Simulation summary

F5FeRb2 (space group P4/mmm) | DFT (r2SCAN) (remark: not the ground state) | lattice parameter along the a axis: 6.182 Å | c: 3.964 Å